Computed values

rhombohedral PdPt2Bi2 (R-3m) by r²SCAN -> atomic volume 21.4 Å^3/atom
Cd2Pb2S3Te (R3m) by PET-OMAD-S+D3(BJ) (machine-learned potential) -> minimum optical phonon frequency ω_min at the Γ point (imaginary modes negative) -31.11 1/cm